| Compound | Symmetry | Method | Long-wavelength index of refraction | Electronic dielectric constant | Index of refraction n for 589 nm light | Birefringence Δn at long wavelengths | Double refraction for 589 nm light | Energy at which direct absorption first reaches 1 per micrometre [eV] |
|---|---|---|---|---|---|---|---|---|
| C₁₅H₉NO₂ | P1̄ | r2SCAN+rVV10 shifted to the HSE06 gap | 2.04 | 4.17 | 1.96 | 0.743 | 0.504 | 1.63 |